Simulation summary

1. orthorhombic NbRe$_{2}$Rh$_{5}$ in Pmmn, (100)-oriented surface: DFT (r2SCAN) work function 5.0 eV
2. BiVO4 in Cmc21: DFT (r2SCAN) magnetic moment 0.0 μB/atom
3. MoGa4 in Cmmm: DFT (r2SCAN) formation energy 0.2 eV/atom
4. tetragonal CuF$_{2}$ (copper(II) fluoride) in P4$_{1}$22: r2SCAN+rVV10 magnetic moment 0.0 μB/atom
5. Y4B in P-31m: DFT (r2SCAN) formation energy -0.1 eV/atom
6. monoclinic BaMn$_{3}$S$_{4}$ in P2/c: hybrid DFT (HSE06) formation energy -1.4 eV/atom
7. cubic NaZnIn$_{3}$Bi$_{4}$ in P$\bar{4}$3m: r2SCAN+rVV10 formation energy -0.1 eV/atom
8. Cu3ZnBeO5 in P42mc: hybrid DFT (HSE06) largest atomic moment 0.71 μB, magnetisation 0.11 T, lead of parallel spins over the best other order -5 meV per magnetic atom
9. orthorhombic VOF (vanadium(III) oxyfluoride) in Pmn2$_{1}$: r2SCAN+U magnetic moment 0.7 μB/atom
10. orthorhombic Na$_{2}$BeO$_{2}$ (sodium beryllate) in Fmmm: hybrid DFT (HSE06) theoretical least direct gap 4.75 eV
11. orthorhombic CoRhBi$_{3}$ in Cmmm: r2SCAN+rVV10 bulk modulus 53 GPa
12. Sc2S3 in R-3m: r2SCAN+rVV10 theoretical band gap 2.0 eV [experiment: Sc2S3 (Fddd): band gap = 2.8 eV]